DFT results

Compound; Symmetry; System; Functional; Remark; Work function φ [eV]
Ni3Al4; C2/m; (001) surface, 9.0 Å film; GGA-PBEsol; -; 4.52
Pt2SSeTe2; P3m1; sheet, 3 layers; GGA-PBEsol; doubtful; 5.02
FeBr2; -; 2D sheet; GGA-PBEsol; -; 5.06
ScAg2; -; (001) film, about 14 Å thick, with Zn for the outermost Ag; GGA-PBEsol; -; 4.54
NiFeB2; Pmn2_1; (010) surface plane, 15.2 Å thick film; GGA-PBE; doubtful; 4.05
Si3C2Ge; Imm2; (100) surface, 4.8 Å film; GGA-PBEsol; -; 5.20
Ni2GeSi; P2_1; (100) surface plane, 13.7 Å thick film; GGA-PBE; -; 4.56
Sb4SSe2Te3; -; Br on the Se site (Br(Se)) (6-fold site) in a sheet, substituted fraction x = 1/4; LDA; doubtful; 4.56